DFT results

Calculations on ordered Ta0.75Nb0.25C (Pmm2, #25) with GGA-PBE yield a density of states within about 0.2 eV of the Fermi energy of 0.849 states/eV per atom.
Calculations on Fe3Co2Ni (P4/mmm, #123) (strained +3.6% in shear between [100] and [001]) with r²SCAN yield a density of states within about 0.2 eV of the Fermi energy of 0.826 states/eV per atom, a near-E_F spin polarization of -66.98 %, a largest single-site spin moment (m_max) of 3.055 μ_B, a strain-induced change in total energy of 5.969 meV per atom and a τ of 4.624 GPa.
Calculations on ThGeSe (I4/mmm, #139) (uniaxial strain ε = -2.4% along [100]) with SCAN yield a density of states within about 0.2 eV of the Fermi energy of 0.150 states/eV per atom.
Calculations on Pt3NiGeSi3 (Pm) with r2SCAN+rVV10 yield a density of states within about 0.2 eV of the Fermi energy of 0.272 states/eV per atom.